Calculated properties

## θ-Al$_{2}$O$_{3}$, vacancy-assisted diffusion of substitutional nitrogen on oxygen sites, path: the lowest for long-range travel along one line, charge +1
DFT-HSE06 results
remark: a rival form or path lies close; not checked against measurements
lowest eigenvalue of the saddle-point elastic dipole tensor relative to the orientation-averaged ground state (positive for lattice expansion): -22.6 eV
intermediate principal component of the activation elastic dipole, saddle point minus orientation-averaged ground state (positive if it expands the crystal): 8.7 eV
max. principal value of the migration dipole tensor, transition state minus orientational average of the ground state (> 0 for expansion): 12.4 eV